{"formula": "SrGaSi2", "sg": "P4/mmm, #123", "case": "at 0.5 GPa", "xc": "DFT-r2SCAN", "electronic DOS in a window of about ±0.2 eV centered on the Fermi energy [states/eV per atom]": 0.501}